With r2SCAN meta-GGA, we obtain for a (101)-oriented surface of CdZn(NH<sub>2</sub>)F<sub>3</sub> (space group Cmc2<sub>1</sub>) an E<sub>surf</sub> of 0.36 J m-2. With r2SCAN meta-GGA, we obtain for a neutral N vacancy in NaCa3Zr4N8 (space group R-3m) a change in total cell magnetization due to one vacancy of -2.31 μB. With r2SCAN+rVV10, we obtain for Li<sub>2</sub>AgAsS<sub>4</sub> (space group I-4) a ρ<sub>calc</sub> of 3.22 g/cm^3, a ΔE vs. competing phases of 17 meV per atom and an E<sub>coh</sub> of 3.39 eV per atom. Calculations on a (211)-oriented surface of iridium dioxide (IrO<sub>2</sub>) (space group Pa-3) with r2SCAN meta-GGA yield an E<sub>surf</sub> of 2.14 J m-2. With r2SCAN meta-GGA, we obtain for BeB<sub>2</sub>O<sub>4</sub> (space group R-3) a mean atomic volume of 7.1 Å3/atom. With r2SCAN+rVV10, we obtain for InGa<sub>3</sub>As<sub>3</sub>P (space group Pmn2<sub>1</sub>) a mean atomic volume of 23.1 Å3/atom. Calculations on a (0001)-oriented surface of AuB<sub>6</sub>N<sub>4</sub> (space group P-3) with r2SCAN meta-GGA yield a WF of 4.41 eV. Calculations on CrNb4S4 (space group I4/m) with r2SCAN meta-GGA yield a ρ<sub>calc</sub> of 6.14 g/cm^3, a ΔE vs. competing phases of 102 meV per atom, an E<sub>coh</sub> of 5.48 eV per atom and an electronic DOS g(E<sub>F</sub>) of 0.41 per eV per atom. Calculations on Rb<sub>3</sub>MoO<sub>5</sub> (space group I4/mcm) with r2SCAN+U yield a ρ<sub>calc</sub> of 3.92 g/cm^3 and a ΔE vs. competing phases of 72 meV per atom. With r2SCAN+rVV10, we obtain for a (100)-oriented surface of Au<sub>3</sub>TaSe<sub>4</sub> (space group P-43m) an E<sub>surf</sub> of 0.43 J m-2. Calculations on a (010)-oriented surface of RbInW<sub>2</sub>O<sub>8</sub> (space group C2/c) with G0W0@r2SCAN, with the vacuum from r2SCAN yield an IP (G0W0) of 8.43 eV and a G0W0 electron affinity of 3.25 eV. Calculations on BaCuSb (space group P63/mmc) (elements: metals) with r2SCAN meta-GGA (remark: another defect is cheaper) yield a formation energy E<sub>f</sub> of the most favorable swap defect between two different elements of 2.44 eV. With RPA, on RPBE's structures, we obtain for the (100) surface of RhGeTe (space group P21/c) (sites: 1) an adsorption energy ΔE<sub>ads</sub> of O at the random-phase approximation (RPA) level of 1.07 eV, an OH adsorption energy E<sub>ads</sub> calculated within the random-phase approximation (RPA) of 0.68 eV and a RPA adsorption energy of O relative to that of OH of 0.39 eV. With r2SCAN meta-GGA, we obtain for the (051) surface of Ta2NbCo3Si3 (space group Imm2) (no spin) (remark: may be polar) an E<sub>surf</sub> of 2.89 J m-2. With HSE06 hybrid DFT, we obtain for GdIn<sub>6</sub>GaSe<sub>20</sub> (space group P1) a calculated bandgap of 1.89 eV. With r2SCAN meta-GGA, we obtain for MoGaAl (space group I4<sub>1</sub>/amd) a K<sub>0</sub> of 160 GPa. With r2SCAN+rVV10, we obtain for Li2AgI3 (space group C2/m) a total magnetic moment per atom of 0.00 μB per atom. Calculations on CaZnPbAs<sub>2</sub> (space group R-3m) with rev-vdW-DF2 yield a calculated ΔE (lowest direct gap − fundamental gap, free-standing 1L) of 0.00 eV, an ionisation energy of a free-standing layer of 3.77 eV, a vacuum-level shift from one side of a freestanding layer to the other of 0.00 eV, a calculated E<sub>g</sub>(monolayer) − E<sub>g</sub>(bulk) of 0.68 eV and a 2D magnetization M<sub>2D</sub> of a freestanding layer of 0 μB per nm². Calculations on Cu6Cd6Al5GeS18 (space group Pm) with HSEsol yield an E<sub>form</sub> of -0.81 eV per atom. Calculations on a (112)-oriented surface of MgSiB<sub>2</sub> (space group P4<sub>2</sub>/mmc) with r2SCAN meta-GGA yield an E<sub>surf</sub> of 1.14 J m-2. Calculations on VWO<sub>5</sub> (space group P4/n) with r2SCAN+U+rVV10 yield a calculated smallest direct gap of 2.14 eV. With r2SCAN meta-GGA, we obtain for Zr2CBi2 (space group P-3m1) a ρ<sub>calc</sub> of 8.75 g/cm^3, a ΔE vs. competing phases of 0 meV per atom, an E<sub>coh</sub> of 5.36 eV per atom and an electronic DOS g(E<sub>F</sub>) of 0.33 per eV per atom. Calculations on CaC2-III (space group C2/m) with r2SCANh yield a calculated smallest direct gap of 3.90 eV, a ρ<sub>calc</sub> of 2.20 g/cm^3 and a ΔE vs. competing phases of 78 meV per atom. When it is measured, the density is 2.17 g/cm³ (III, X-ray density). With r2SCAN meta-GGA, we obtain for a (10-1)-oriented surface of Sc<sub>5</sub>Hf<sub>2</sub>B<sub>13</sub> (space group Pm) an E<sub>surf</sub> of 2.45 J m-2. Calculations on Sc2HfC2Br (space group P63/mmc) with r2SCAN meta-GGA yield a total magnetic moment per atom of 0.00 μB per atom. Calculations on Mn2GeO6 (space group P42/mnm) with r2SCAN+U yield a ρ<sub>calc</sub> of 5.53 g/cm^3 and a ΔE vs. competing phases of 1 meV per atom. Calculations on Li<sub>3</sub>Sb(OH)<sub>6</sub>Cl<sub>2</sub> (space group P6<sub>3</sub>mc) with the RPA on parting layers (on PBEsol's orbitals, with r2SCAN+rVV10's spacing and relaxation) yield an ACFDT-RPA exfoliation energy E<sub>exf</sub> of 34.2 meV/Å². Calculations on a (210)-oriented surface of LiRh<sub>4</sub>InGa<sub>4</sub> (space group P4/m) with r2SCAN meta-GGA (remark: on (210), next to Rh) yield a final-state energy for H<sub>2</sub> dissociation onto adjacent sites (r2SCAN) of -0.48 eV. With r2SCAN meta-GGA, we obtain for Co<sub>5</sub>Ni<sub>7</sub>ZnSi<sub>12</sub> (space group Pmm2) a total magnetic moment per atom of 0.07 μB per atom. With r2SCAN with the RPA's correction, we obtain for SrAu<sub>5</sub> (space group P6/mmm) a RPA-corrected mean E<sub>vac</sub> for a set of vacancies of 0.76 eV. With r2SCAN meta-GGA, we obtain for BaSc<sub>31</sub>S<sub>32</sub> (space group P4mm) a shear modulus G of 56 GPa and an E-modulus of 141 GPa. With r2SCAN+rVV10, we obtain for Fr<sub>6</sub>AlSb<sub>3</sub> (space group P2<sub>1</sub>/m) a mean atomic volume of 45.8 Å3/atom.